{"formula": "Ge_Ti defect 0.8 Å beneath the Si/Ti-terminated (210) surface of TiSi", "case": "cell axes ordered b < c < a", "xc": "rev-vdW-DF2", "Ge z-coordinate relative to the top atoms of the clean slab (positive towards vacuum) [Å]": -0.58, "shift of Ge from its lattice site [Å]": 0.38, "nearest-neighbor Ge–Si distance [Å]": 2.55, "nearest-neighbor Ge–Ti distance [Å]": 2.92, "Bader net atomic charge Q(Ge) [e]": -0.09, "max. host atom displacement [Å]": 0.24}